Simulation summary

According to PBEsol, Mn substituting for Si at the Σ11 (113)[1-10] symmetric tilt grain boundary in fluorite CoSi2 (1.07 solute atoms per nm²) (remark: not checked against measurements) has a segregation energy at the most favorable site relative to the corresponding bulk CoSi$_2$ site, negative if segregating of -0.22 eV.